Formula	Space group	Theory	Result
GdPd2Al3	P6/mmm	r²SCAN	partial DOS of Gd 5d states at EF per eV and Gd atom 0.60; partial DOS of Gd 4f states at EF per eV and Gd atom 0.034; partial DOS of Pd 4d states at EF per eV and Pd atom 0.21; partial DOS of Al 3p states at EF per eV and Al atom 0.36
Au6In2Ga	P-3m1	r²SCAN	partial DOS of Au 5d states at EF per eV and Au atom 0.098; partial DOS of In 5s states at EF per eV and In atom 0.068; partial DOS of In 5p states at EF per eV and In atom 0.48; partial DOS of Ga 4s states at EF per eV and Ga atom 0.10; partial DOS of Ga 4p states at EF per eV and Ga atom 0.43
Pr2Fe17C3	R-3m	r²SCAN	partial DOS of Pr 5d states at EF per eV and Pr atom 0.47; partial DOS of Fe 3d states at EF per eV and Fe atom 0.36; partial DOS of C 2p states at EF per eV and C atom 0.51
BaMgCuSn2	I-4m2	r²SCAN	partial DOS of Ba 5d states at EF per eV and Ba atom 0.27; partial DOS of Cu 3d states at EF per eV and Cu atom 0.10; partial DOS of Sn 5s states at EF per eV and Sn atom 0.019; partial DOS of Sn 5p states at EF per eV and Sn atom 0.41